Calculated properties

When NbVO5 in Pmn21 (+2.4% biaxial strain in the (001) plane, other dimensions held) is calculated with DSH, the computed minimum direct band gap is 4.779 eV. We ran Stillinger-Weber (force field) on Cd3HgZn2Se6 in P3m1 and found that its lowest zone-center optical phonon frequency (negative if imaginary) is 27.27 cm⁻¹. When Li2CaPbBr6 in R3 is calculated with PET-OMAD-S (machine-learned potential), the bulk modulus K is 22 GPa. We ran BEEF-vdW on L11 PtCu in R-3m and found that its V/N is 14.3 Å³ per atom. We ran HSE06 on LaGe5 in Immm (+2.25% biaxial strain in the (100) plane) (remark: without LO-TO splitting) and found that its top zone-centre optical mode is 209 cm⁻¹. When Sr4GeTeI2 in P2/m is calculated with PBEsol, the lowest zone-center optical phonon frequency (negative if imaginary) is 37.91 cm⁻¹. When KGeSb in P3m1 is calculated with vdW-DF3-opt2, the formation enthalpy is -0.29 eV per atom. We ran HSE06+D3 on 2H-SnS2 in P-3m1 (-1.6% biaxial strain in the (10-10) plane) and found that its lowest zone-center optical phonon frequency (negative if imaginary) is 207.0 cm⁻¹. We ran r2SCAN on BaGa2PbO6 in R-3 (remark: doubtful) and found that its hole conductivity effective mass (directional harmonic mean) is 2.048 m0. When In2Ga4P3As3 in P3m1 is calculated with SCAN+rVV10 (remark: doubtful: it includes the strain energy of another functional's geometry), the formation enthalpy is -0.33 eV per atom. When AuRhO2 in P63/mmc is calculated with HSE06, the c33 is 415.8 GPa, the c44 is 35.50 GPa, the VRH Poisson's ratio is 0.358, the vL (polycrystal) is 4.997 km s⁻¹, the aggregate shear-wave velocity VS is 2.348 km s⁻¹ and the Debye characteristic temperature from elastic data is 338.3 K. We ran HSE06 on L12 TiPd3 in Pm-3m (+1.5% biaxial strain in the (111) plane) and found that its lowest zone-center optical phonon frequency (negative if imaginary) is 105.3 cm⁻¹. When BaIn2Sb in P4mm is calculated with PBEsol (remark: without LO-TO splitting), the top zone-centre optical mode is 133 cm⁻¹. When MnInSn in I4mm is calculated with r2SCAN (remark: without LO-TO splitting), the top zone-centre optical mode is 165 cm⁻¹. When BaSnF6 in R-3m (-1% [11-20] uniaxial strain) is calculated with r2SCAN (remark: without LO-TO splitting), the top zone-centre optical mode is 587 cm⁻¹. We ran r2SCAN+rVV10 on SrTa2S5O in Cm and found that its V/N is 21.9 Å³ per atom. When CsSrTlCl6 in P312 is calculated with PBEsol, the c33 is 11.19 GPa, the c44 is 5.40 GPa, the VRH Poisson's ratio is 0.350, the vL (polycrystal) is 2.339 km s⁻¹, the aggregate shear-wave velocity VS is 1.125 km s⁻¹ and the Debye characteristic temperature from elastic data is 113.0 K. When BaZrP2 in R-3m is calculated with PET-OMat-S (machine-learned potential), the c44 is 56.82 GPa, the VRH Poisson's ratio is 0.248, the vL (polycrystal) is 5.205 km s⁻¹, the aggregate shear-wave velocity VS is 3.015 km s⁻¹ and the Debye characteristic temperature from elastic data is 340.2 K. We ran r2SCAN on Be3Zn5S5Se3 in P3m1 and found that its hole conductivity effective mass (directional harmonic mean) is 0.437 m0. When SrCaAg2Zn2Si4 in C222 is calculated with r2SCAN (remark: without LO-TO splitting), the top zone-centre optical mode is 429 cm⁻¹. When Cs5AgCl4 in I4/mmm (+0.8% [001] uniaxial strain) is calculated with PET-MAD-S 1.6 (machine-learned potential) (remark: without LO-TO splitting), the top zone-centre optical mode is 136 cm⁻¹. We ran rVV10 on Mo3TeS8 in R-3m and found that its formation enthalpy is -0.40 eV per atom. We ran DD-r2SCANH on CsScCdF6 in P312 and found that its computed energy band gap is 11.10 eV. We ran PBEsol on Mg2PtCu in P4/mmm and found that its G_Hill is 28.45 GPa, its Young's modulus (Voigt–Reuss–Hill average) is 78.22 GPa, its Drude ħω_p (rms average over x, y and z) is 6.950 eV, its Drude plasma frequency for light polarized in the basal plane is 7.714 eV, its c-axis Drude plasma frequency is 5.092 eV and its mean ρ0 × λ over crystal directions is 10.14 10⁻¹⁶ Ω m².